DFT results

Mo(C6H6)2 on N(CH3)2-precovered (3.6 nm⁻²) Si-terminated tetragonal MoSi2(112), surface cell area 1.65 nm²
functional: rev-vdW-DF2
Bader net charge Q_ads: 0.16 e
ΔWF on adsorption: -0.41 eV
highest harmonic wavenumber of the adsorbate: 3096 cm⁻¹

NF3 adsorbed on the hydroxylated (010) surface of β-Ga2O3 bearing 5.8 terminal OH/nm² and 5.8 bridging OH/nm², adsorbed as the whole molecule, 0.73 per square nanometre
functional: r2SCAN+rVV10
remark: at best metastable, as a reacted form is lower in r2SCAN+rVV10
sum of the net atomic Bader charges over the adsorbate: -0.01 e
adsorption-induced change in vacuum level, ΔE_vac: -0.05 eV

adsorbed HBr on tetragonal WSi2(112) (Si termination, 6.4 Br/nm² preadsorbed), surface cell area 1.24 nm²
functional: rev-vdW-DF2
remark: the surface itself rearranges; the layer has a lower arrangement that the search missed
Bader net charge Q_ads: -0.02 e
ΔWF on adsorption: 0.16 eV
highest harmonic wavenumber of the adsorbate: 2380 cm⁻¹

HfCp(NMe2)3 adsorbed on hydroxylated bixbyite In2O3(111), with 3.4 bridging OH per nm², adsorbed as the whole molecule, 0.56 per square nanometre
functional: r2SCAN+rVV10
remark: a bond of the surface opens
sum of the net atomic Bader charges over the adsorbate: 0.09 e
adsorption-induced change in vacuum level, ΔE_vac: -0.03 eV

SiH2Cl2 adsorbed on the CH2CHCH2-precovered Si-terminated NiSi2(111) surface (5.2 CH2CHCH2/nm²), surface cell area 1.15 nm²
functional: rev-vdW-DF2
remark: the surface itself rearranges; the layer has a lower arrangement that the search missed; the search may have missed a lower arrangement of the layer
Bader net charge Q_ads: 0.00 e
ΔWF on adsorption: -0.07 eV
highest harmonic wavenumber of the adsorbate: 2215 cm⁻¹

Mo(CH2CHCHCH2) on O-precovered Mo(110) (8.0 O/nm²), surface cell area 1.12 nm²
functional: rev-vdW-DF2
Bader net charge Q_ads: 0.44 e
ΔWF on adsorption: -0.69 eV
highest harmonic wavenumber of the adsorbate: 3127 cm⁻¹

SiH3Cl adsorbate on the Si-terminated (011) surface of IrSi (axis setting b < a < c) precovered with 19.1 Ir atoms per nm², surface cell area 1.57 nm²
functional: rev-vdW-DF2
remark: it may split as it lands
Bader net charge Q_ads: 0.10 e
ΔWF on adsorption: -0.57 eV
highest harmonic wavenumber of the adsorbate: 2200 cm⁻¹

Al(CH3)2 on Al/Ni-terminated NiAl(110) with 1.2 iPr-amd nm⁻² preadsorbed, 1.64 nm² cell, iPr-amd: N,N'-diisopropylacetamidinate
functional: rev-vdW-DF2
Bader net charge Q_ads: 0.42 e
ΔWF on adsorption: 0.12 eV
highest harmonic wavenumber of the adsorbate: 2991 cm⁻¹

NH2 on Cl-precovered Ir(111) (7.8 Cl/nm²), surface cell area 1.03 nm²
functional: rev-vdW-DF2
remark: the layer rearranges into a higher form than its reference, and a lower one may exist; the search may have missed a lower arrangement of the layer
Bader net charge Q_ads: -0.11 e
ΔWF on adsorption: -0.26 eV
highest harmonic wavenumber of the adsorbate: 3210 cm⁻¹

Cu(CF3C(O)CC(CF3)O)(vtms) adsorbed on Al/Cu-terminated θ-CuAl2(101), vtms: vinyltrimethylsilane, SiC5H12
functional: rev-vdW-DF2
remark: a bond is so stretched that an adsorbate may be little more than its pieces
Bader net charge Q_ads: -2.02 e
adsorption-induced work function shift Δφ for a surface area of 1.88 nm² per adsorbate: -0.05 eV
highest harmonic wavenumber of the adsorbate: 3127 cm⁻¹

SiH2Cl2 on clean β-Si3N4(10-10), adsorbed as the whole molecule, 0.76 per square nanometre
functional: r2SCAN+rVV10
remark: at best metastable, as a reacted form is lower in r2SCAN+rVV10
sum of the net atomic Bader charges over the adsorbate: 0.01 e
adsorption-induced change in vacuum level, ΔE_vac: -0.58 eV

Si2H6 adsorbed on NH2/NH3-terminated GaN(0001), 3 NH2 and 1 NH3 per 4 top Ga atoms, adsorbed as the whole molecule, 0.95 per square nanometre
functional: r2SCAN+rVV10
remark: the slab has an unscreened polarization field; some Bader basins are ill defined
sum of the net atomic Bader charges over the adsorbate: -0.01 e

HCOOH adsorbed on Rh(111) precovered with 1.9 acac per nm², 1.57 nm² cell, acac: acetylacetonate
functional: rev-vdW-DF2
Bader net charge Q_ads: -0.01 e
ΔWF on adsorption: -0.12 eV
highest harmonic wavenumber of the adsorbate: 2945 cm⁻¹

CH3CH2CH2 adsorbed on the ZrAl3(110) surface, D0₂₃ structure, Al-terminated
functional: rev-vdW-DF2
Bader net charge Q_ads: -0.74 e
adsorption-induced work function shift Δφ for a surface area of 1.47 nm² per adsorbate: -0.02 eV
highest harmonic wavenumber of the adsorbate: 3000 cm⁻¹

adsorbed SiHI2 on the Ni-terminated δ-phase Ni2Si(100) slab (lattice parameters b < a < c) with a preadsorbed Si coverage of 15.3 nm⁻², surface cell area 1.05 nm²
functional: rev-vdW-DF2
Bader net charge Q_ads: -0.20 e
ΔWF on adsorption: 0.15 eV
highest harmonic wavenumber of the adsorbate: 2070 cm⁻¹

Sn(NMe2)4 adsorbed on fluorinated rutile TiO2(110), with 5.2 terminal F and 5.2 bridging F per nm², coverage 0.87 per nm², intact
functional: r2SCAN+rVV10
remark: the gap nearly closes, so it's sensitive to the cell and method; the surface is metastable, as it has a lower form
sum of the net atomic Bader charges over the adsorbate: 1.55 e
adsorption-induced change in vacuum level, ΔE_vac: -2.79 eV
size of the Hirshfeld-partitioned spin moment on the adsorbed species: 1.75 μB

Hf(NMe2)4 adsorbed on Ge(111), with one H on each top Ge atom, adsorbed as the whole molecule, 0.80 per square nanometre
functional: r2SCAN+rVV10
sum of the net atomic Bader charges over the adsorbate: -0.01 e
adsorption-induced change in vacuum level, ΔE_vac: -0.22 eV

MoBr/Mo3Si(110) (Si-terminated, Si precoverage 17.7 nm⁻²), surface cell area 1.35 nm²
functional: rev-vdW-DF2
remark: the surface itself rearranges; an adsorbed state may be short-lived; the search may have missed a lower arrangement of the layer
Bader net charge Q_ads: 0.00 e
ΔWF on adsorption: 0.28 eV
highest harmonic wavenumber of the adsorbate: 256 cm⁻¹

Ru(CO)4 adsorbed on Al-terminated RuAl(100) precovered with 1.9 CH3CH(CH2)CH3 per nm², 1.07 nm² cell
functional: rev-vdW-DF2
remark: an adsorbed state may be short-lived; it may split as it lands
Bader net charge Q_ads: -2.30 e
ΔWF on adsorption: 0.78 eV
highest harmonic wavenumber of the adsorbate: 1987 cm⁻¹

CHCHCHCHC on Si-terminated Mo5Si3(110)
functional: rev-vdW-DF2
Bader net charge Q_ads: -2.42 e
adsorption-induced work function shift Δφ for a surface area of 1.01 nm² per adsorbate: -0.51 eV
highest harmonic wavenumber of the adsorbate: 3068 cm⁻¹

SiH2CH3 adsorbate on the Si-terminated (011) surface of PtSi (axis setting b < a < c) precovered with 5.1 F atoms per nm², surface cell area 1.58 nm²
functional: rev-vdW-DF2
Bader net charge Q_ads: 0.44 e
ΔWF on adsorption: -0.25 eV
highest harmonic wavenumber of the adsorbate: 3068 cm⁻¹

adsorbed SiCl2I on Co/Si-terminated CoSi2(110)
functional: rev-vdW-DF2
remark: some starts fell apart, so it may be short-lived
Bader net charge Q_ads: -0.10 e
adsorption-induced work function shift Δφ for a surface area of 1.21 nm² per adsorbate: 0.26 eV
highest harmonic wavenumber of the adsorbate: 502 cm⁻¹

F on TaSi2(10-12), Si-terminated and precovered with 19.6 F adatoms/nm², surface cell area 1.53 nm²
functional: rev-vdW-DF2
remark: the surface itself rearranges; the layer rearranges into a lower form than its reference; the layer has a lower arrangement that the search missed; may include a further rebuilding of the surface
Bader net charge Q_ads: -0.83 e
ΔWF on adsorption: 0.05 eV
highest harmonic wavenumber of the adsorbate: 671 cm⁻¹

ZrCl4 adsorbed on clean tetragonal W2N(001) (β-Mo2N type), adsorbed as the whole molecule, 0.68 per square nanometre
functional: r2SCAN+rVV10
remark: the surface is metastable, as it has a lower form
sum of the net atomic Bader charges over the adsorbate: -0.88 e
adsorbate-induced work-function shift, Δφ: -0.01 eV